DFT results

Within HSE06+D3(BJ), In_Te (q = 0) in InTeI in C2/m, #12 (36-atom host supercell) is found to have a theoretical widest DOS gap near the Fermi level E_F of 0.677 eV and a theoretical electronic gap between occupied and empty levels of 0.000 eV.
Within rev-vdW-DF2, a neutral Nb vacancy (site 2 of 4) in Nb4WCr3N4 in P4mm (48-atom cell) is found to have a DOS within ~0.4 eV of E_F of 0.419 states/eV per atom.
Within SCAN, a freestanding sheet of SnPS3 is found to have an E_vac − E_CBM of 4.00 eV.
Within mBEEF, In4CdP4Se in R3m, #160 is found to have a directionally averaged hole effective mass (harmonic mean) of 0.211 mₑ.
The (100) surface of Ge5Si in C2/m (11.9 Å film, hydrogen-capped) was studied in PBEsol, where its theoretical direct gap E_g,dir equals 0.799 eV.
Hf_In (11-fold site) in In3Pt2 in P-3m1, #164 (5.56% Hf doping) was studied in MS0, where its DOS within ~0.4 eV of E_F equals 0.247 states/eV per atom.
Within PBEsol, a neutral Li vacancy in Li4Sr3Si2N6 in C2/m (45-atom cell, from the pure elements) is found to have an E_f of 2.11 eV.
CdAl8Mn3Si in Cm, #8 (dopants on mutually distant sites) was studied in r2SCAN (remark: doubtful: the moment doesn't fit the electron count, so bands are partly filled on this k-mesh), where its cell spin magnetic moment equals 10.64 μB and its largest local spin magnetic moment μ_spin equals 2.180 μB.
A (100)-oriented surface of PbCsCl2Br in P4/mbm, #127 (film 7.7 angstroms in thickness) was studied in MACE-MPA-0 (machine-learned potential), where its γ_surf equals 0.11 J/m².
V substituting for Pt (next to 3 Se and 3 Te) in a sheet of Pt3Se4Te2 (1 in 9) was studied in TM (remark: doubtful), where its E_vac − E_CBM equals 4.68 eV.
A freestanding sheet of SnTeS4 in P2/m, #10 (2L) was studied in rVV10, where its E_vac − E_CBM equals 5.53 eV.
Na substituting for Sr in SrRuIr2Ga4 in R-3m (1 in 4) was studied in r2SCAN, where its DOS within ~0.4 eV of E_F equals 0.380 states/eV per atom.
Within r2SCAN, Sb_In (q = 0) (site 3 of 4) in In3As2Sb in Pmm2, #25 (24-atom host supercell) is found to have a mean outward displacement of first-shell atoms from the defect site of 0.104 Å and a maximum host-atom displacement of 0.146 Å.
Mo3NbTi2 in Amm2, #38 was studied in PBEsol, where its enthalpy of formation equals -0.12 eV atom⁻¹.
Within DD-PBE0, Pb_Al in AlK2H5 in P4/mmm, #123 (1 out of 4) (remark: doubtful) is found to have a theoretical widest DOS gap near the Fermi level E_F of 1.501 eV.
Within HSE06, Cd_In (next to 4 As) in In5As3S3 in Pm, #6 (1 out of 15) is found to have a substitution energy E_sub of 1.19 eV.
A freestanding sheet of Pb2SrO2Cl2 in C2/m, #12 (3L) was studied in r2SCAN, where its m_e* equals 0.54 mₑ.
Within HSE06, a neutral Hf vacancy (next to 8 Zn) in Hf4IrZn3 in Pmmm (32-atom cell, from the pure elements) (remark: doubtful: it includes the strain energy of another functional's geometry) is found to have an E_f of 0.95 eV.
Within PBEsol+DMFT, Co_Pt (next to 3 Hf, 1 In and 8 Pt) in InPt4Hf in P21/m, #11 (1 out of 16) is found to have a highest long-lived on-site d-electron moment in the paramagnetic (PM) phase of 1.350 μB and a maximum instantaneous local moment of a d shell of 1.740 μB.
Within mBEEF, a (100)-oriented surface of BiCaLi in Pnma, #62 (film 11.5 angstroms in thickness) (remark: doubtful: it includes the strain energy of another functional's geometry) is found to have a γ_surf of 0.86 J/m².
Within r2SCAN, Hg_Sb in CuLa2SbS5 in Ima2, #46 (1 out of 4) is found to have a lattice parameter a of 13.30 Å, a length of lattice vector b of 7.549 Å, a unit-cell parameter c of 7.761 Å, an average bond length at the dopant site (4 nearest neighbors) of 2.709 Å and a ΔV_atom/V_atom of -0.048 %.
Within PBEsol, v_Ni (q = 0) in Zn3Ni2PtZr3 in P31m, #157 (27-atom host supercell) is found to have a DOS within ~0.4 eV of E_F of 0.739 states/eV per atom.
Li_Sn in 4H-SnS2 in P63mc, #186 (1 out of 8) was studied in r2SCAN (remark: doubtful: it includes the strain energy of another functional's geometry), where its substitution energy E_sub equals 2.84 eV.
A neutral Te-on-Cd antisite (site 3 of 4) in Cd4Se3Te in Pm (32-atom cell) was studied in r2SCAN, where its mean outward displacement of first-shell atoms from the defect site equals 0.135 Å and its maximum host-atom displacement equals 0.505 Å.
Within r2SCAN, As_Ta in TaKO3 in Pm-3m, #221 (12.5% As doping) is found to have a lattice parameter a of 3.965 Å, an average bond length at the dopant site (6 nearest neighbors) of 1.908 Å and a ΔV_atom/V_atom of -2.275 %.
Ta_Nb (site 2 of 2) in Mo2Nb2S3Se5 in P3m1, #156 (1 out of 6) was studied in HSE06, where its DOS within ~0.4 eV of E_F equals 0.365 states/eV per atom.
Within HSE06, Mg substituting for Ag in LaAgCdP2 in P3m1 (1 in 9) (remark: doubtful: it includes the strain energy of another functional's geometry) is found to have a substitution energy E_sub of -0.35 eV.
TaPtSi in P21/m was studied in HSE06, where its B_0 equals 215 GPa.
Pb_Ta (site 2 of 2) in Nb3Ta5C8 in P4/mmm, #123 (1 out of 10) was studied in SOGGA, where its DOS within ~0.4 eV of E_F equals 0.335 states/eV per atom.
A (100)-oriented surface of NiTi2As in P21/m, #11 (film 9.3 angstroms in thickness) was studied in PBEsol+DMFT, where its highest long-lived on-site d-electron moment in the paramagnetic (PM) phase equals 0.272 μB, its maximum instantaneous local moment of a d shell equals 1.643 μB and its quasiparticle mass enhancement factor m*/m_b equals 1.264.
A neutral Ru vacancy (site 2 of 2) in Ti5Ru4Ga in P4/mmm (40-atom cell, from the pure elements) was studied in r2SCAN+rVV10, where its E_f equals 2.53 eV.
Within r2SCAN+SOC, a neutral Sb vacancy (5-fold site) in Ba2Cu4SnSb3 in P-4m2 (30-atom cell, from the pure elements) (remark: doubtful: it includes the strain energy of another functional's geometry) is found to have an E_f of 2.85 eV.